DFT-r2SCAN run on tetragonal BaGaN [#129] finished: atomic volume = 22.0 Å³/atom
DFT-r2SCAN run on tetragonal Cs₂PdH₄ [#136], uniaxial [001] strain of +1.2% finished: lowest zone-center optical phonon frequency (negative if imaginary) = 32.31 cm⁻¹, mean electronic dielectric constant ε_∞ = 2.776, orientationally averaged refractive index in the long-wavelength limit = 1.666, birefringence (n_e − n_o) = 0.017
DFT-PBEsol run on orthorhombic ordered LiBa₀.₅Sr₀.₅P [#44] finished: volumetric mass density = 3.592 g/cm^3, mean nearest-neighbour distance = 2.763 Å, length of lattice vector a = 4.410 Å, b = 16.48 Å, cell parameter along the c axis = 7.653 Å, mean interatomic distance between barium and its 12 nearest neighbouring atoms = 3.290 Å
DFT-r2SCAN run on monoclinic MgCu₂SnOSe₃ [#8] finished: E_form = -0.75 eV atom⁻¹
DFT-HSE06 run on Sn5Pb3O12 [P1] (remark: doubtful: it includes the strain energy of another functional's geometry) finished: alloy formation enthalpy from the P21/c parent compounds Pb₂O₃ and Sn₂O₃ = 65.58 meV atom⁻¹
DFT-PBEsol run on monoclinic K₂Li₂ThO₄ [#12] finished: lowest zone-center optical phonon frequency (negative if imaginary) = 79.97 cm⁻¹, mean electronic dielectric constant ε_∞ = 3.223, orientationally averaged refractive index in the long-wavelength limit = 1.795
DFT (LDA) run on orthorhombic ordered Ba₀.₇₅Ca₀.₂₅Te [#65] finished: E_form = -1.74 eV atom⁻¹
r2SCAN+SOC run on tetragonal Zr₂TiRh₃ [#123] finished: computed energy band gap = 0.00 eV
DFT-r2SCAN run on rhombohedral ordered GeS₀.₂₅Se₀.₂₅Te₀.₅ [#160], pressurized to 4.5 GPa finished: length of lattice vector a = 3.961 Å, cell parameter along the c axis = 39.83 Å, volumetric mass density = 6.045 g/cm^3, mean nearest-neighbour distance = 2.685 Å, min. Ge–1NN distance = 2.568 Å, distance from germanium to the furthest atom in its first coordination sphere = 3.067 Å
DFT-PBEsol run on YWN3 [Pm] finished: hole eff. mass (directional harmonic avg.) = 0.372 m0, polycrystalline shear modulus in the Voigt-Reuss-Hill approximation = 42.61 GPa, VRH Young's modulus = 116.0 GPa, Poisson's ratio ν_H in the Hill approximation = 0.361, polycrystalline longitudinal elastic wave velocity v_l = 5.292 km/s
DFT-HSE06 run on monoclinic CoNi₂Pt₃Cu₆ [#12] finished: DOS within ~0.4 eV of E_F = 0.290 states/eV per atom, degree of spin polarisation around E_F = -11.90 %, largest single-site spin moment (m_max) = 2.140 μ_B
B3PW91 run on MgZn4S5 [I-4] finished: computed minimum vertical band gap = 3.875 eV